At the r2SCAN meta-GGA level, V2Fe2Co3 (space group R3m) (on the lattice of Mn2Fe2Co3) shows a density of states within about 0.2 eV of the Fermi level of 0.970 states/eV per atom, a spin polarisation near the Fermi level of -19.91 % and a largest spin moment on one atom of 2.995 μB.
According to DFT-LDA, triclinic WNb2 (space group P-1, no. 2) (on the lattice of WMo2) has a density of states within about 0.2 eV of the Fermi level of 0.813 states/eV per atom.
At the r2SCAN meta-GGA level, hexagonal HfTaAl (space group P63/mmc, no. 194) shows a density of states within about 0.2 eV of the Fermi level of 0.334 states/eV per atom, a shear modulus (Hill average) of 81.54 GPa, a Young's modulus (Hill average) of 207.6 GPa, an elastic constant C11 of 273.4 GPa, an elastic constant C12 of 121.6 GPa and an elastic constant C13 of 60.86 GPa.
According to r2SCAN meta-GGA, orthorhombic TaTi3C2Ge2 (space group Pmm2, no. 25) (-0.8% uniaxial strain along [001]) (remark: doubtful: the average over energy may be far from the value at the Fermi level itself, and can even change the other way) has a density of states within about 0.2 eV of the Fermi level of 0.533 states/eV per atom.
At the r2SCAN meta-GGA level, orthorhombic YPdMn (space group Pmma, no. 51) (remark: not the ground state; doubtful) shows a density of states within about 0.2 eV of the Fermi level of 0.641 states/eV per atom, a shear modulus (Hill average) of 35.04 GPa, a Young's modulus (Hill average) of 95.01 GPa, a Poisson's ratio (Hill average) of 0.356, a longitudinal speed of sound in a polycrystal of 4.630 km/s and a transverse speed of sound in a polycrystal of 2.191 km/s.
According to LAK, cubic Re3Si (space group Pm-3n, no. 223) has a density of states within about 0.2 eV of the Fermi level of 0.837 states/eV per atom.
According to DFT (PBEsol), tetragonal OsSn2 (space group I4/mcm, no. 140) (-1.5% uniaxial strain along [100]) has a density of states within about 0.2 eV of the Fermi level of 0.738 states/eV per atom, an energy relative to the unstrained cell of 2.472 meV/atom and a uniaxial stress, positive in tension of -3.057 GPa.
According to DFT (PBEsol), tetragonal Nb2Ni3 (space group I4/mmm, no. 139) has a density of states within about 0.2 eV of the Fermi level of 1.196 states/eV per atom.
According to r2SCAN meta-GGA, trigonal BaCaHg2As2 (space group P-3m1, no. 164) has a density of states within about 0.2 eV of the Fermi level of 0.348 states/eV per atom.
According to DFT (PBEsol), tetragonal Ga2B3N3P2 (space group I-4m2, no. 119) (at 6 GPa) (remark: doubtful) has a density of states within about 0.2 eV of the Fermi level of 0.243 states/eV per atom.
According to SCAN, rhombohedral AuMnO2 (space group R-3m, no. 166) has a density of states within about 0.2 eV of the Fermi level of 0.428 states/eV per atom, a mean Fermi velocity of 2.511 10⁵ m/s, a spin polarisation near the Fermi level of 99.99 % and a largest spin moment on one atom of 3.889 μB.
At the TM level, D019 MoCo3 (-3% uniaxial strain along [1-100]) shows a density of states within about 0.2 eV of the Fermi level of 0.682 states/eV per atom, a spin polarisation near the Fermi level of -3.88 % and a largest spin moment on one atom of 0.468 μB.
At the SG4 level, epsilon-Ti2N (space group P42/mnm) (-2.4% biaxial strain in the (100) plane) (remark: doubtful: the average over energy may be far from the value at the Fermi level itself, and can even change the other way) shows a density of states within about 0.2 eV of the Fermi level of 0.475 states/eV per atom.
At the DFT (PBEsol) level, trigonal Ca2Au2AsSb (space group P3m1, no. 156) (+3% biaxial strain in the (0001) plane) shows a density of states within about 0.2 eV of the Fermi level of 0.078 states/eV per atom, an energy relative to the unstrained cell of 17.78 meV/atom and a mean in-plane stress, positive in tension of 3.920 GPa.
According to DFT (PBEsol), tetragonal PbCdS2 (space group P4/mmm, no. 123) has a density of states within about 0.2 eV of the Fermi level of 0.144 states/eV per atom.
At the r2SCAN meta-GGA level, Fe3Pt2Ni5 (space group P3m1) shows a density of states within about 0.2 eV of the Fermi level of 0.995 states/eV per atom, a spin polarisation near the Fermi level of -70.14 % and a largest spin moment on one atom of 2.910 μB.